1. BiP6 (C2/m): PET-OMat-S (machine-learned potential) cell volume per atom 19.9 A^3/atom
2. HfSiO4 (hafnium orthosilicate) (P2_1/m): GGA-PBE (remark: doubtful) average electron effective mass 1.50 m₀
3. BN (boron nitride) (Fmm2), -1.2% biaxial strain in the (010) plane: rev-vdW-DF2 length of lattice vector a 2.482 Å, unit-cell edge length b 6.550 Å, lattice constant c 4.292 Å, ρ 2.362 g/cm3, average nearest-neighbor distance 1.432 Å, smallest first-neighbour distance of nitrogen 1.432 Å [experimental value: unstrained BN (cubic (c-BN), F-43m): density 3.49 g/cm³]
4. CoNi3CuAl5 (P4mm): SevenNet-0 (machine-learned potential) (remark: without LO-TO splitting) highest optical phonon frequency at Γ 326 cm-1
5. Ge5Si (P3m1), +1.5% biaxial strain in the (11-20) plane: MACE-MPA-0 (machine-learned potential) (remark: without LO-TO splitting) highest optical phonon frequency at Γ 332 cm-1
6. La4MgOS6 (P6_3mc), on the lattice of La4MnOS6: PET-OMat-S (machine-learned potential) lowest optical phonon frequency at Γ (imaginary shown as negative) 12.82 cm-1
7. SnSi5C6 (P3m1): PET-OMat-S (machine-learned potential) elastic stiffness coefficient c44 127.5 GPa
8. HfCrTiN3 (P3m1): GGA-PBEsol (remark: not the ground state) formation energy per atom -1.48 eV per atom
9. SrMgGe (F-43m): GW (G₀W₀@PBE) calculated minimum direct energy gap 1.270 eV
10. Al4P3As (Cm): PW91 harmonic mean of the directional hole effective masses 0.317 m₀
11. TiSnSSe3, sheet, -1% uniaxial strain along a shortest lattice vector: PET-OMAD-S (machine-learned potential) (remark: without LO-TO splitting) highest optical phonon frequency at Γ 327 cm-1
12. MgCu2TiO4 (P-6m2): PET-OMat-S (machine-learned potential) bulk modulus K 135 GPa